{"formula": "rock-salt neptunium monotelluride", "case": "(110) surface, 10.8 Å thick film", "xc": "PBEsol", "E_surf [J/m2]": 1.0}
{"formula": "La2IrAu3Ga4", "sg": "C222", "case": "Ag substituting for Au (5-fold site), 1 in 9", "xc": "PET-OMAD-S (machine-learned potential)", "substitution energy [eV]": 0.8}